{"compound": "InSn4", "space_group": "Ccce", "method": "GGA-PBE", "mass per unit volume [g/cc]": 6.744, "average distance from each atom to its closest neighbor [Å]": 3.025, "lattice parameter a [Å]": 6.624, "cell length b [Å]": 12.56, "lattice parameter c [Å]": 6.979, "mean bond length at the In site for 8-fold coordination [Å]": 3.171}